Simulation summary

Mo3Mn3Pt2 (P-6m2) (+0.8% uniaxial strain along [1-100]) was studied in GGA-PBEsol, where its density of states within about 0.2 eV of the Fermi energy equals 0.970 states/eV per atom, its strain energy equals 0.782 meV/atom and its axial stress under uniaxial loading (tensile positive) equals 2.371 GPa. Al2NAs (R3m) (on the lattice of Al2NP) was studied in r2SCAN+rVV10, where its density of states within about 0.2 eV of the Fermi energy equals 0.132 states/eV per atom. Within GGA-PBE, Pt3Hg3Sn2 (Pm) is found to have a density of states within about 0.2 eV of the Fermi energy of 0.337 states/eV per atom. Within GGA-PBE, a sheet of RuOCl2 (+2% biaxial strain in its plane) is found to have a density of states within about 0.2 eV of the Fermi energy of 0.287 states/eV per atom, a strain energy of 11.86 meV/atom and an average in-plane stress σ_2D (+ tensile, − compressive) of 2.903 N/m.